Calculated properties

At the PBEsol level, (40-43)[1-210] STGB in hcp Ru (remark: not checked against measurements) shows a work of separation of the interface of 5.18 J/m².